Au3Ag3Ga [#176], (10-11) facet, 7.6 Å thick layer / DFT-LDA (remark: doubtful: it includes the strain energy of another functional's geometry) / surface energy: 1.38 J/m2
La3Ni2Si3 [#63], (001) facet, 7.6 Å thick layer / r2SCAN meta-GGA / surface energy: 1.33 J/m2
BaMo3Te3 [#176], (0001) facet, 4.6 Å thick layer / PET-MAD-S 1.6 (machine-learned potential) / surface energy: 0.76 J/m2
La2NiCuO6 [#148], (11-20) facet, 5.4 Å thick layer / PET-OMat-S (machine-learned potential) / surface energy: 0.70 J/m2
KTlCl4 [#88], (101) facet, 12.6 Å thick layer / DFT-LDA (remark: doubtful: it includes the strain energy of another functional's geometry) / surface energy: 0.17 J/m2
Pt6Ga8Ge [#148], (0001) facet, 10.5 Å thick layer / r2SCAN meta-GGA / surface energy: 1.18 J/m2
MgAgCl3 [#148], (11-20) facet, 13.0 Å thick layer / PET-MAD-S 1.6 (machine-learned potential) / surface energy: 0.25 J/m2
Co2PdNi [#187], (11-20) facet, 5.1 Å thick layer / r2SCAN meta-GGA / surface energy: 1.96 J/m2
Ti2NbPd8 [#12], (001) facet, 12.0 Å thick layer / r2SCAN meta-GGA / surface energy: 1.90 J/m2
Fe4Co3Pd [#141], (110) facet, 8.1 Å thick layer / EAM (force field) / surface energy: 1.70 J/m2
NiCu2Al [I4/mmm], (100) surface, 7.0 Å film / EAM (force field) / surface energy: 1.49 J/m2
InAlPSb [#9], (010) facet, 17.0 Å thick layer / r2SCAN meta-GGA / surface energy: 0.65 J/m2
Cs2CaClI3 [Immm], (010) surface, 12.1 Å film / SevenNet-l3i5 (machine-learned potential) / surface energy: 0.07 J/m2
Y2CoMnO6 [#14], (010) facet, 11.1 Å thick layer / r2SCAN+rVV10 (remark: doubtful: it includes the strain energy of another functional's geometry) / surface energy: 1.74 J/m2
HfTeH2 [#160], (11-20) facet, 7.1 Å thick layer / MS0 / surface energy: 0.59 J/m2
Cu2In [Cmcm], (001) surface, 10.7 Å film / HSE06 hybrid DFT (remark: doubtful: it includes the strain energy of another functional's geometry) / surface energy: 0.87 J/m2
Ba2Mg6Sn3 [#189], (10-10) facet, 7.6 Å thick layer / HSE06 hybrid DFT (remark: doubtful: it includes the strain energy of another functional's geometry) / surface energy: 0.58 J/m2
β-calcium nitride, (10-10) facet, 3.5 Å thick layer / DFT-LDA (remark: doubtful: it includes the strain energy of another functional's geometry) / surface energy: 0.98 J/m2
CaAs [#189], (10-10) facet, 4.5 Å thick layer / PET-OMat-S (machine-learned potential) / surface energy: 0.77 J/m2
Ta3Ni4 [#139], (100) facet, 7.8 Å thick layer / vdW-DF-C09 (remark: doubtful: it includes the strain energy of another functional's geometry) / surface energy: 3.62 J/m2
Sr2Ti2Bi2OF2 [#139], (100) facet, 4.1 Å thick layer / GGA-PBEsol / surface energy: 0.83 J/m2
GaGe2Bi [#122], (110) facet, 10.6 Å thick layer / TM (remark: doubtful: it includes the strain energy of another functional's geometry) / surface energy: 0.69 J/m2
Sr2Pd [#140], (101) facet, 5.1 Å thick layer / HSE06 hybrid DFT (remark: doubtful: it includes the strain energy of another functional's geometry) / surface energy: 0.41 J/m2
Zr2V3Ru [P63/mmc], (10-10) surface, 9.0 Å film / SG4 (remark: doubtful: it includes the strain energy of another functional's geometry) / surface energy: 2.56 J/m2